{"formula": "gaseous Al(OAc)3", "case": "name: tris(acetato)aluminium", "xc": "G0W0@ωB97X-D3(BJ)//ωB97X-D3(BJ)", "remark": "not checked against measurements", "binding energy of occupied level 8, counted from the highest, with levels of like energy grouped [eV]": 16.1, "binding energy of occupied level 9, counted from the highest, with levels of like energy grouped [eV]": 16.4, "binding energy of occupied level 10, counted from the highest, with levels of like energy grouped [eV]": 16.6, "binding energy of occupied level 11, counted from the highest, with levels of like energy grouped [eV]": 16.9, "binding energy of occupied level 12, counted from the highest, with levels of like energy grouped [eV]": 17.3, "binding energy of occupied level 13, counted from the highest, with levels of like energy grouped [eV]": 18.7}
{"formula": "gaseous GaMe2Br", "case": "name: bromodimethylgallium", "xc": "G0W0@ωB97X-D3(BJ)//ωB97X-D3(BJ)", "remark": "not checked against measurements", "binding energy of occupied level 8, counted from the highest, with levels of like energy grouped [eV]": 22.4, "binding energy of occupied level 9, counted from the highest, with levels of like energy grouped [eV]": 23.3, "binding energy of occupied level 10, counted from the highest, with levels of like energy grouped [eV]": 26.4}
{"formula": "gaseous AlF3(SMe2)", "case": "name: (dimethyl sulfide)trifluoroaluminium", "xc": "G0W0@ωB97X-D3(BJ)//ωB97X-D3(BJ)", "remark": "not checked against measurements", "binding energy of occupied level 8, counted from the highest, with levels of like energy grouped [eV]": 15.6, "binding energy of occupied level 9, counted from the highest, with levels of like energy grouped [eV]": 15.8, "binding energy of occupied level 10, counted from the highest, with levels of like energy grouped [eV]": 16.1, "binding energy of occupied level 11, counted from the highest, with levels of like energy grouped [eV]": 16.6, "binding energy of occupied level 12, counted from the highest, with levels of like energy grouped [eV]": 16.7, "binding energy of occupied level 13, counted from the highest, with levels of like energy grouped [eV]": 17.1}
{"formula": "gaseous AlF3(CO)", "case": "name: carbonyltrifluoroaluminium", "xc": "G0W0@ωB97X-D3(BJ)//ωB97X-D3(BJ)", "remark": "not checked against measurements", "binding energy of occupied level 8, counted from the highest, with levels of like energy grouped [eV]": 36.3, "binding energy of occupied level 9, counted from the highest, with levels of like energy grouped [eV]": 38.0}
{"formula": "gaseous SnF4(SMe2)", "case": "name: (dimethyl sulfide)tetrafluorotin", "xc": "G0W0@ωB97X-D3(BJ)//ωB97X-D3(BJ)", "remark": "not checked against measurements", "binding energy of occupied level 8, counted from the highest, with levels of like energy grouped [eV]": 15.7, "binding energy of occupied level 9, counted from the highest, with levels of like energy grouped [eV]": 15.9, "binding energy of occupied level 10, counted from the highest, with levels of like energy grouped [eV]": 16.0, "binding energy of occupied level 11, counted from the highest, with levels of like energy grouped [eV]": 16.3, "binding energy of occupied level 12, counted from the highest, with levels of like energy grouped [eV]": 16.8, "binding energy of occupied level 13, counted from the highest, with levels of like energy grouped [eV]": 17.0}
{"formula": "gaseous ZnH(OMe)", "case": "name: hydrido(methoxo)zinc", "xc": "G0W0@ωB97X-D3(BJ)//ωB97X-D3(BJ)", "remark": "not checked against measurements", "binding energy of occupied level 8, counted from the highest, with levels of like energy grouped [eV]": 17.8, "binding energy of occupied level 9, counted from the highest, with levels of like energy grouped [eV]": 21.8, "binding energy of occupied level 10, counted from the highest, with levels of like energy grouped [eV]": 29.8}
{"formula": "gaseous SnMeEt", "case": "name: ethyl(methyl)tin", "xc": "G0W0@ωB97X-D3(BJ)//ωB97X-D3(BJ)", "remark": "not checked against measurements", "binding energy of occupied level 8, counted from the highest, with levels of like energy grouped [eV]": 19.9, "binding energy of occupied level 9, counted from the highest, with levels of like energy grouped [eV]": 21.9, "binding energy of occupied level 10, counted from the highest, with levels of like energy grouped [eV]": 23.8}
{"formula": "gaseous SiBr3I", "case": "name: tribromoiodosilane", "xc": "G0W0@ωB97X-D3(BJ)//ωB97X-D3(BJ)", "remark": "not checked against measurements", "binding energy of occupied level 8, counted from the highest, with levels of like energy grouped [eV]": 21.9, "binding energy of occupied level 9, counted from the highest, with levels of like energy grouped [eV]": 24.6, "binding energy of occupied level 10, counted from the highest, with levels of like energy grouped [eV]": 25.5}